[DFT-HSE06] β-silicon nitride, Al-on-Si substitution neighboring a missing N atom, charge +1, spin 1/2, on the N site with 3 Si at a mean 1.73 Å, about Cs symmetry, nucleus: Si with 3 N at 1.69 Å, with the most spin, mean of 2 alike (remark: this charge is never the stable one): site spin magnetisation (Voronoi-cell integration) = 0.267 electrons, s-orbital spin population in the atom's PAW sphere = 0.017 electrons, p-projected spin magnetization within the atom's PAW sphere = 0.051 electrons, d-orbital spin population in the atom's PAW sphere = 0.014 electrons
[r²SCAN with HSE06 band edges] wurtzite GaN (P63mc), La on Ga's site: ZPL energy for electron capture by the +1 charge state = 2.87 eV, Franck-Condon shift d_FC for capture of an electron by a center of charge +1 = 0.48 eV, avg. phonon energy (e⁻ capture at q = +1) = 47 meV, lower limit on the Huang–Rhys factor for electron capture by a center of charge +1 = 10.2, classical ΔE_b for nonradiative electron capture at charge +1 = 2.94 eV, emission linewidth at 300 K for electron capture by the +1 charge state = 0.42 eV